Within r2SCAN, a (100)-oriented surface of orthorhombic Li₃RhH₆ (Pnma) (outermost layer Li, subsurface LiH₂) is found to have a surface energy σ of 0.3 J m⁻².
A (210)-oriented surface of cubic Y₃GaC (Pm-3m) (outermost layer half a plane of YGa, subsurface Y₂C) was studied in r2SCAN, where its surface energy σ equals 1.5 J m⁻².
The (100) surface of Co3Ge4 (C2/m) (ending in half a plane of Co over Ge) was studied in r2SCAN, where its surface energy σ equals 1.6 J m⁻².
The (111) surface of Ti6PdSb (Pm-3) (ending in half a plane of Sb over 3 Ti) was studied in r2SCAN, where its surface energy σ equals 1.9 J m⁻².
Within r2SCAN, a (120)-oriented surface of orthorhombic Cu₂CdGeS₄ (outermost layer Ge, subsurface CuS) is found to have a surface energy σ of 0.5 J m⁻².
Within r2SCAN, a (011)-oriented surface of triclinic CuAuF₄ (P-1) (outermost layer half a plane of Cu, subsurface F) is found to have a surface energy σ of 0.3 J m⁻².
A (0001)-oriented surface of trigonal Sc₃AsP₂ (P-3m1) (outermost layer half a plane of As, subsurface Sc) was studied in r2SCAN, where its surface energy σ equals 1.9 J m⁻².
The (100) surface of MnTe2 (Pnnm) (ending in Te over Mn) was studied in r2SCAN, where its surface energy σ equals 0.5 J m⁻².
Within r²SCAN+U, a (31-1)-oriented surface of monoclinic Mn₂Sn₃O₈ (C2/m) (outermost layer O, subsurface SnO₂) is found to have a surface energy σ of 1.0 J m⁻².
A (10-11)-oriented surface of hexagonal CaCuP (P6₃/mmc) (outermost layer half a plane of Ca, subsurface Cu) was studied in r2SCAN, where its surface energy σ equals 1.1 J m⁻².
Within r2SCAN, a (01-12)-oriented surface of rhombohedral Mg₂Ni₃P (R-3m) (outermost layer half a plane of NiP, subsurface Mg) is found to have a surface energy σ of 1.5 J m⁻².
A (01-12)-oriented surface of trigonal LaScRh₂Ga₂ (P-3m1) (outermost layer Rh, subsurface Ga) was studied in r2SCAN, where its surface energy σ equals 1.2 J m⁻².
A (130)-oriented surface of orthorhombic NaFeF₃ (Cmcm) (outermost layer NaF, subsurface 2 F) was studied in r²SCAN+U, where its surface energy σ equals 0.5 J m⁻².
A (11-20)-oriented surface of rhombohedral Y₄PdAg₂Ga (R-3m) (outermost layer Y₄PdAg₂Ga, subsurface Y₄PdAg₂Ga) was studied in r2SCAN, where its surface energy σ equals 1.1 J m⁻².
The (001) surface of CuAu-ordered InAlAs2 (P-4m2) (ending in half a plane of In over As) was studied in r²SCAN+rVV10, where its surface energy σ equals 1.0 J m⁻².
Within r2SCAN, a (001)-oriented surface of triclinic Y₂Cu(SO₄)₂(TeO₃)₂ (P-1) (outermost layer Y, subsurface O) is found to have a surface energy σ of 0.7 J m⁻².
Within r2SCAN, the (10-11) surface of DyAl3 (R-3m) (ending in half a plane of DyAl over Dy) is found to have a surface energy σ of 1.3 J m⁻².
A (110)-oriented surface of orthorhombic CuHg₂AlTe₄ (Pmn2₁) (outermost layer Al, subsurface Te) was studied in r²SCAN+rVV10, where its surface energy σ equals 0.4 J m⁻².
Within r2SCAN, a (101)-oriented surface of tetragonal SrFe₂As₂ (I4/mmm) (outermost layer As, subsurface Fe) is found to have a surface energy σ of 1.0 J m⁻².
Within r2SCAN, the (123) surface of Ba6Mg7F26 (Immm) (ending in F over 2 F, F, 2 F, MgF5, Mg and Ba3Mg2F2) is found to have a surface energy σ of 0.6 J m⁻².
A (101)-oriented surface of tetragonal BaMoO₄ (outermost layer Ba, subsurface O) was studied in r2SCAN, where its surface energy σ equals 0.5 J m⁻².
A (0001)-oriented surface of hexagonal CaGaSn (P6₃/mmc) (outermost layer half a plane of Ca, subsurface Sn) was studied in r2SCAN, where its surface energy σ equals 0.8 J m⁻².
Within r2SCAN, a (010)-oriented surface of orthorhombic KH₂PO₄ (Fdd2) (outermost layer H, subsurface O and O) is found to have a surface energy σ of 0.3 J m⁻².
A (001)-oriented surface of monoclinic Ba₃Ti₄O₉ (C2) (outermost layer Ti, subsurface 3 O) was studied in r²SCAN+U, where its surface energy σ equals 0.9 J m⁻².